{"compound": "Co2Ni", "space_group": "Cmcm, #63", "method": "DFT-r2SCAN", "maximum on-site magnetic moment [Bohr magnetons]": 1.97, "magnetization [T]": 1.59, "Fermi-level spin polarization magnitude [%]": 47, "energy by which FM order is favored over the best competing order [meV per magnetic atom]": 114}